Simulation summary

crystal & case & theory & remark & result \\
\hline
amorphous HfO2 with 6.7 OH per nm² & band of the Hf-O stretch of OH bonded to Hf and Mo (mixed with the skeletal bend at Mo bonded to Cl and four O; Hf-O stretch of O bonded to Hf and Mo; one mode per cell) at the reacting site after the step O-H* + MoO2Cl2 → O-MoO2Cl* + HCl, 1.2 nm² cell & PBEsol & such values missed their lab check in r2SCAN+rVV10; one small patch, and a learned potential made the glass; the product may have lower forms; less sure, as it couples to atoms that were held & harm. freq. 367 cm⁻¹ \\
amorphous SiO2 surface carrying 4.1 × 10¹⁴ OH/cm² & band of the rock of CH2 bonded to C and N (mixed with the rock of CH3 bonded to C; the lower in wavenumber of 2 such; 2 modes per cell) at the reacting site before the step O-H* + (O)2Hf(NEtMe)2* → (O)3Hf(NEtMe)* + HNEtMe (earlier: Hf(NEtMe)4 binds at O-H and loses NEtMe as HNEtMe, then the grafted group loses NEtMe as HNEtMe to another O-H), simulation cell of 1.5 nm² & PBEsol & such values missed their lab check in r2SCAN+rVV10; one small patch, and a learned potential made the glass & intensity-weighted mean harmonic frequency 769 cm⁻¹ \\
H-covered In0.5Ga0.5P(001) (2×2) & band of the umbrella of CH3 bonded to Zn (one mode per cell) at the reacting site after the step Zn(CH3)2(g) + H* → ZnCH3* + CH4(g) (at a surface P atom; with one H on each dimer), simulation cell of 1.3 nm² & PBEsol & the product may have lower forms & harm. freq. 1130 cm⁻¹ \\
clean Rh(111) surface & band of the scissor of NH2 bonded to two Rh (2 modes per cell) at the reacting site after the step N2H4 → NH2* + NH2* (N2H4 dissociates at its N-N bond), simulation cell of 1.0 nm² & r2SCAN+rVV10 & such values missed their lab check in r2SCAN+rVV10; the product may have lower forms & intensity-weighted mean harmonic frequency 1522 cm⁻¹; harmonic vibrational frequency upon H-to-D isotopic substitution 1123 cm⁻¹ \\